bare Cu(111), surface Cu atom (bonded to H and 9 Cu, and to Si of the adsorbate; level with the adsorbate-free surface's top heavy atom; one of 2 alike) beside intact adsorbed Si2H6, coverage 1.14 per nm²; r²SCAN ΔSCF on r²SCAN+rVV10 geometries (remark: its lab check passed, but had no case like this; partly dissociated, with a bond stretched by over 18%; at best metastable, as a reacted form is lower); core-level Cu 2p3/2 binding energy (from the Fermi level, calibrated to one measured line): 933.23 eV; core-level Cu 2p3/2 binding-energy shift (relative to the substrate's own line): 0.43 eV; initial-state part of the Cu 2p3/2 shift (relative to the substrate's own line): 0.54 eV; final-state (screening) part of the Cu 2p3/2 shift (relative to the substrate's own line): -0.11 eV